Simulation summary

crystal & symmetry & system & functional & remark & result \\
\hline
HfSiO4 & R-3m & - & LDA & doubtful & hole mass (harmonic mean over directions) 1.859 m_e \\
10H-zinc sulphide & - & +1% biaxial strain in the (10-10) plane & SevenNet-0 (machine-learned potential) & - & energy relative to the unstrained cell 1.552 meV/atom; mean in-plane stress, positive in tension 1.218 GPa \\
Sc3Y2Al3N8 & Cm, #8 & -2.4% biaxial strain in the (010) plane & GLLB-SC & - & electron effective mass 0.48 m_e \\
NaVO2F2 & P21/m & - & PBE+U & - & formation energy -2.71 eV/atom \\